Calculations on double perovskite Ca2FeTaO6 with r2SCAN+U yield an electron effective mass m* of 4.80 m0.

Calculations on YbAgGe (space group P-62m) with DFT (r2SCAN) yield a spectral reflectance R(λ) at 450 nm of 46 %, a spectral reflectance R(λ) at 550 nm of 43 %, a spectral reflectance R(λ) at 633 nm of 44 % and a spectral reflectance R(λ) at 650 nm of 43 %.

Calculations on WRh2Zn (space group P4/mmm) with DFT (r2SCAN) yield a N_5d(E_F) of W in states/(eV·W atom) of 0.73, a N_4d(E_F) of Rh in states/(eV·Rh atom) of 0.45 and a N_3d(E_F) of Zn in states/(eV·Zn atom) of 0.015.

Calculations on Rh5CuIn4 (space group P4/mmm) with DFT (r2SCAN) yield a principal EFG component V_zz at the Cu site of 2.24 ×10²¹ V/m², a quadrupole asymmetry parameter for copper of 0.00, a Cu quadrupolar coupling magnitude of 11.9 MHz and a highest pure quadrupole resonance frequency of copper of 5.95 MHz.